First-principles data

When SnInTe2 (R-3m) is calculated with phonons alone in r²SCAN, at 300 K, the electron mean free path λ at 300 K (r2SCAN) is 3.5 nm.
We ran HSE06, on the structure from r²SCAN, of the electrons alone, at long wavelengths on Sn2MnCdO6 (R3) and found that its refraction index is 2.006 and its refractive index anisotropy (Δn) is 0.068.
We ran r²SCAN, for the best-conducting or the mean polarisation on PdBaSi3 (I4mm) (remark: above a zero of ε1 at 2.17 eV that is too damped to count) and found that its lowest plasmon resonance energy (max-conductivity or avg. polarization) is 13.73 eV.
When CoLa2CaO6 (P2_1/c) is calculated with HSE06, on the structure from r²SCAN+U, the high-frequency dielectric constant (HSE06) is 5.04.
When Ni2Gd7Te2 (Imm2) is calculated with r²SCAN, the compression modulus is 58 GPa.
When In4AgSr (Cmcm) is calculated with r²SCAN, the atomic volume is 25.9 Å^3/atom.
When Gd3As2Te (P-3m1) is calculated with Boltzmann equation in r²SCAN, the wave-like tunneling fraction of the lattice thermal conductivity at 300 K from the Boltzmann transport equation with r2SCAN is 0.68 % and the ⟨Γ/ω⟩ (phonon BTE, r2SCAN, 300 K) is 0.43 %.
We ran r²SCAN on In2CuAsTe2 (I-4m2) and found that its atomic volume is 29.7 Å^3/atom.
When Li5NCl2 (R-3m) is calculated with r²SCAN, the static k value is 9.8.
When the (11-20) surface of Hf3Zr9O4 (R32) is calculated with r²SCAN, the specific surface energy is 1.95 J/m².
We ran HSE on W5N6 (P63/mcm) and found that its theoretical E_g is 0.00 eV.
When Bi2ZnTi4 (I4/mcm) is calculated with r²SCAN+rVV10, the magnetization M is 0.69 Bohr magnetons per atom.
We ran Boltzmann equation in r²SCAN+rVV10 on Al4SiC4 (P6_3mc) and found that its wave-like tunneling fraction of the lattice thermal conductivity at 300 K from the Boltzmann transport equation with r2SCAN is 1.09 %, its lattice thermal conductivity anisotropy ratio κ_max/κ_min at 300 K (BTE, r2SCAN) is 1.61, its r2SCAN BTE phonon thermal conductivity κ_ph in the direction of poorest heat conduction at 300 K is 20.71 W/mK, its ⟨Γ/ω⟩ (phonon BTE, r2SCAN, 300 K) is 0.87 %, its direction-averaged lattice contribution to the thermal conductivity at 300 K from Boltzmann transport theory at the r2SCAN level is 29.18 W/mK and its r²SCAN+rVV10 κ_l,avg at T = 300 K and grain size d = 20 nm is 9.69 W/mK.
When ZrGeO4 (I4_1/a) is calculated with HSE, the theoretical E_g is 5.75 eV.
We ran r²SCAN on Ta6IrAu (Pm-3) and found that its compression modulus is 237 GPa.
When AlGa3N4 (Pm) is calculated with HSE, the assured m*_DOS,h (HSE06) is 1.77 m_0.
We ran Boltzmann equation in the hybrid HSE06+D3 on Ge2Te3 (P-31m) (remark: relaxed again to a c axis 9% shorter than its try's) and found that its proportion of lattice thermal conductivity due to interband phonon tunnelling at 300 K (Boltzmann transport, HSE06) is 7.00 % and its mode-averaged relative phonon linewidth ⟨Γ/ω⟩ (HSE06 + BTE, 300 K) is 2.30 %.
We ran r²SCAN on the (001) surface of Ac2MnO5 (Pnma) and found that its IP is 3.58 eV.
We ran r²SCAN, with independent particles on CoZrScSi2 (C2/m) and found that its optical constant k of the film at 248 nm is 2.05 and its film refractive index at 248 nm is 2.29.
When ZnSeO3 (Pnma) is calculated with HSE, the theoretical E_g is 5.18 eV.
We ran r²SCAN on the (01-12) surface of Y2Ir3Si (R-3m) and found that its specific surface energy is 1.66 J/m².
We ran r²SCAN+rVV10 on a NaH3Se2O6(102) slab (P2_1/c) and found that its specific surface energy is 0.26 J/m².
When manganochromite (Cr2MnO4) is calculated with r²SCAN+U (remark: without scattering by spins), the a-axis lattice thermal conductivity κ_lat at 300 K (r2SCAN+U, phonon BTE) is 35.90 W/mK, the b-axis lattice thermal conductivity κ_l at T = 300 K from Boltzmann transport theory at the r²SCAN+U level is 35.90 W/mK, the κ_ph ∥ c (300 K, BTE, r2SCAN with Hubbard U) is 35.90 W/mK, the r2SCAN+U Boltzmann-transport lattice thermal conductivity κ_l along the highest-κ direction at 300 K is 35.90 W/mK and the directionally averaged isotopically pure lattice thermal conductivity κ_lat at 300 K from the Boltzmann transport equation with r²SCAN+U is 36.18 W/mK.
When a CdSiP2(110) slab (I-42d) is calculated with r²SCAN+rVV10, the IP is 5.75 eV.